1. gas-phase reaction Hdmap → CH3CHCHN(CH3)CH3 + H2O, Hdmap: 1-dimethylamino-2-propanol: RPBE//PBE0-D3(BJ) (remark: the same calculation in ωB97M-V missed its lab check on main-group barriers) single-step activation enthalpy at 298 K 233.8 kJ/mol
2. gas-phase reaction Al(N(CH3)2)2Br → AlH(N(CH3)2)Br + CH3NCH2: optB88-vdW//PBE0-D3(BJ) (remark: the same calculation in ωB97M-V missed its lab check on main-group barriers) single-step activation enthalpy at 298 K 152.8 kJ/mol
3. gas-phase reaction Ta(OEt)5 + H2S → Ta(OEt)4(SH) + EtOH: r2SCAN-D4//PBE0-D3(BJ) (remark: not checked against measurements; the saddle lies below the separated products; the barrier from the reactants' complex may be much higher) ΔH‡ (298 K), one step, relative to separated reactants 1.6 kJ/mol
4. gas-phase reaction InH2(NHMe) → InH + MeNH2: r2SCAN-D4//PBE0-D3(BJ) (remark: not checked against measurements) single-step enthalpy barrier at 298 K 178.2 kJ/mol